Calculated properties

We ran GGA-PBEsol on In2BiSbO4 [P2/m, monoclinic] and found that its mixing energy relative to InBiO2 and InSbO2 in the R-3m structure is -2.504 meV/atom.